DFT results

| compound | space group | system | method | result |
|---|---|---|---|---|
| rhombohedral NiPdO3 | R-3, No. 148 | - | HSE06 | calculated least direct gap 2.92 eV |
| Co2ZnGe | Fm-3m | - | r²SCAN | bulk modulus 187 GPa |
| cubic Y4RuCd | F-43m, No. 216 | - | r²SCAN | electrons outside the atoms per formula unit 0.08 |
| orthorhombic CrAu14Sn | Amm2, No. 38 | 119Sn nuclear gamma resonance (NGR) spectrum | r²SCAN | isomer shift against CaSnO3 or SnO2 (Sn) 2.00 mm/s; quadrupole splitting (Sn) 0.92 mm/s; field gradient Vzz (Sn) -11.1 ×10²¹ V/m²; field gradient's asymmetry (Sn) 0.10 |